Simulation summary

1. Si1 Y2 (Cmcm, #63): r2SCAN+SOC E_f -0.64 eV/atom
2. Al1 Ga1 Sc2 (Fm-3m, #225): MS-B86bl E_f -0.50 eV/atom
3. Ba1 Ni1 O6 Ru1 (P312, #149): SCAN+rVV10 E_f -1.57 eV/atom
4. Cd1 Se4 Sn1 Zn1 (I-4, #82): r2SCAN+rVV10 E_f -0.61 eV/atom
5. LaFeIrSi2 (I-4m2): DFT-PBEsol E_f -0.88 eV/atom
6. Al3 Pd1 Si2 Y3 (P-62m, #189): DFT (LDA) E_f -0.87 eV/atom
7. ZrPdCuSn (F-43m): AM05 E_f -0.53 eV/atom
8. Ca1 Ni1 O1 S1 (Cmc2_1, #36): DFT (LDA) (remark: doubtful: it includes the strain energy of another functional's geometry) E_f -1.76 eV/atom
9. Al1 Cd2 In3 O8 (R-3m, #166): DFT-r2SCAN E_f -1.92 eV/atom
10. F6 K1 Rb1 Zn2 (Fm-3m, #225): DFT-r2SCAN E_f -2.84 eV/atom
11. Ag2 In2 Sb1 (P-3m1, #164): BEEF-vdW (remark: doubtful: it relaxed to a cell whose proportions differ from the given one's by over 8%) E_f 0.08 eV/atom
12. AgH3N3C3O3Cl (R3m, #160): MACE-MPA-0 (machine-learned potential) E_f -0.75 eV/atom
13. K2 Nb1 O6 Ru1 (P4/mmm, #123): revTPSS (remark: doubtful: it includes the strain energy of another functional's geometry) E_f -1.82 eV/atom
14. Pd2Tl3 (P-3m1): r2SCAN+D3(BJ) E_f -0.17 eV/atom
15. La2Ni3Sn (P-6m2): SevenNet-l3i5 (machine-learned potential) E_f -0.43 eV/atom
16. Al6 Nb1 Zr1 (Cmmm, #65): r2SCAN-L E_f -0.46 eV/atom
17. NaMg2AlSe4 (I-42m): DFT-PBEsol E_f -1.09 eV/atom
18. Al1 Ca1 F6 (Fm-3m, #225): DFT-HSE06 E_f -3.15 eV/atom
19. As2 La3 S1 (Immm, #71): DFT-HSE06 E_f -2.04 eV/atom
20. Bi1 Li1 Mg1 Pt1 (F-43m, #216): DFT-r2SCAN E_f -0.50 eV/atom
21. Ca1 Li2 Sb2 Sr1 (P-3m1, #164): DFT-PBEsol E_f -0.96 eV/atom
22. In1 Sc2 Zr1 (Pmm2, #25): DFT-HSE06 (remark: doubtful: it includes the strain energy of another functional's geometry) E_f -0.26 eV/atom
23. Cr2 W1 (Fd-3m, #227): DFT-r2SCAN E_f 0.27 eV/atom
24. Ga1 Hg1 S1 Te1 (P-3m1, #164): rVV10 E_f -0.28 eV/atom
25. In3B2NAs4 (R3m): DFT-HSE06 E_f 0.20 eV/atom
26. KBC (P-6m2): DFT-r2SCAN E_f 0.12 eV/atom
27. Li2SrO2 (P-3m1): PBEsol+D3 E_f -2.41 eV/atom
28. ZrTi2SSe5 (Cm): optB88-vdW E_f -1.31 eV/atom
29. Ga2 S3 Se1 Tl2 (R3m, #160): DFT (LDA) (remark: doubtful: it includes the strain energy of another functional's geometry) E_f -0.38 eV/atom
30. AcCuSeO6 (P312): DFT-HSE06 (remark: doubtful: two programs disagree under PBEsol) E_f -1.43 eV/atom
31. Al1 Co1 F6 (R-3, #148): DFT-PBEsol E_f -2.60 eV/atom
32. Ba1 Co1 La1 O4 (I4mm, #107): RPA@r2SCAN E_f -2.55 eV/atom